{"compound": "InAgAuPd", "space_group": "I-4m2", "method": "HISS", "calculated electronic band gap [eV]": 0.0}
{"compound": "RuPdZnGa", "space_group": "F-43m", "method": "MACE-MPA-0 (machine-learned potential)", "remark": "without LO-TO splitting", "ω_max(Γ) [1/cm]": 174}